First-principles data

formula & case & theory & remark & surface stress along the cell's 10.37 Å edge (positive if tensile) [N/m] & surface stress perpendicular to the cell's 10.37 Å edge (positive if tensile) [N/m] & magnitude of the shear surface stress along the cell's 10.37 Å edge [N/m] \\
\hline
free-standing (-101) slab of monoclinic (P21/c) HfO2 with 8 cation layers & uncovered surfaces, 2×1 periodic cell & r²SCAN+rVV10 & not checked against measurements & -2.22 & 5.44 & 0.01 \\